Calculations on KSrLaTeO$_6$ (space group No. 216) with DFT (PBE) yield a ρ of 5.266 g cm⁻³, a ⟨d$_{NN}$⟩ of 2.183 Å, an a-axis lattice constant of 8.514 Å and a ⟨d⟩ from the K site to its 6 NNs of 2.334 Å. With r2SCAN+SOC, we obtain for VW$_3$ (space group No. 65) (+2.4% isotropic strain within the (010) plane) a volume per atom of 16 Å³/atom. With DFT-LDA, we obtain for CdAuSb (space group No. 129) (under 4 GPa pressure) a calculated band gap E$_g$ of 0.0 eV. With r2SCAN meta-GGA, we obtain for NiFe (space group No. 25) (remark: doubtful: it includes the strain energy of another functional's geometry) a heat of formation of 0.0 eV per atom. Calculations on MgCdZnSe$_3$ (space group No. 156) with PET-OMAD-S (machine-learned potential) yield a Voigt–Reuss–Hill shear modulus of 17.27 GPa, a Young's modulus (Voigt–Reuss–Hill average) of 46.66 GPa, a second-order elastic constant C$_{11}$ of 79.25 GPa, a second-order elastic constant C$_{12}$ of 40.31 GPa, a second-order elastic constant C$_{13}$ of 35.00 GPa and a second-order elastic constant C$_{33}$ of 89.76 GPa. Measurements on LaFeO3 (orthorhombic perovskite, Pnma) at ambient pressure find a saturation moment per atom of 0.0088 μB (single crystal, in a saturating field, weak ferromagnetic moment of canted antiferromagnet). Calculations on cubic LaFeO3 (space group Pm-3m) (at 2.5 GPa) with PBEsol+U (remark: doubtful) yield a net spin moment of 1.0 μ_B/atom. With DFT (PBEsol), we obtain for WTi$_3$O$_8$ (space group No. 21) (+3% isotropic strain within the (010) plane) a calculated band gap E$_g$ of 0.0 eV. Calculations on SnPbSi$_6$ (space group No. 111) (lattice fixed to that of SnGeSi$_6$) with SevenNet-l3i5 (machine-learned potential) yield a wavenumber of the lowest-lying optical phonon at the Brillouin zone centre (negative if imaginary) of 50.38 cm⁻¹. Calculations on MoAg (space group No. 65) (uniaxial strain ∥ [001]: -1%) with DFT-LDA yield a volume per atom of 15 Å³/atom. Calculations on HfCrN$_2$ (space group No. 123) with SevenNet-l3i5 (machine-learned potential) yield a second-order elastic constant C$_{44}$ of 46.69 GPa, an isotropic Poisson ratio (VRH) of 0.360, a polycrystalline longitudinal sound velocity of 5.784 km s⁻¹, a shear sound speed (polycrystalline) of 2.702 km s⁻¹ and an elastic-constant Debye temperature T$_D$ of 412.5 K. With DFT (PBEsol), we obtain for Ga3AlO6 (space group Cm) (-1.5% biaxial strain in the (010) plane, other dimensions held) an electron effective mass of 0.28 m_0. With DFT (PBEsol), we obtain for ordered Sn$_{0.5}$Si$_{4.5}$C (space group No. 8) (uniaxial strain ∥ [010]: -1%) a calculated band gap E$_g$ of 0.0 eV.